First-principles data

When ordered Hf0.25Zr0.5Ti0.25O2 [C222, no. 21] (ε_biax = -3% in the (001) plane) is calculated with GGA-PBE, the calculated minimum direct band gap is 2.885 eV.

We ran revPBE on B3N2As [Imm2, no. 44] (remark: doubtful: the gap is so narrow that the bands may be crossed or inverted) and found that its calculated minimum direct band gap is 0.053 eV.

When an ultrathin sheet of ordered W0.5Mo0.5Se1.5Te0.5 (+1.5% in-plane uniaxial strain perpendicular to the shortest lattice vector) is calculated with GGA-PBEsol, the calculated minimum direct band gap is 1.329 eV.

We ran GGA-PBEsol on Li3LaBi2 [P-3m1, no. 164] (ε_biax = -2% in the (0001) plane) (remark: doubtful: the gap is so narrow that the bands may be crossed or inverted) and found that its calculated minimum direct band gap is 0.570 eV.

We ran GW (G₀W₀@PBE) on LiSbS2 [R-3m, no. 166] and found that its calculated minimum direct band gap is 1.431 eV.

When ordered GaSb0.25As0.5P0.25 [P-42m, no. 111] is calculated with mBJ, the calculated minimum direct band gap is 1.023 eV.

When ordered Ta1.5Nb1.5Br8 [Cm, no. 8] (ε_biax = +0.5% in the (001) plane) is calculated with rSCAN (remark: doubtful: the gap is so narrow that the bands may be crossed or inverted), the calculated minimum direct band gap is 0.081 eV.

We ran DFT-LDA on BAlN2 [P-4m2, no. 115] (ε_biax = -1% in the (001) plane) and found that its calculated minimum direct band gap is 3.061 eV.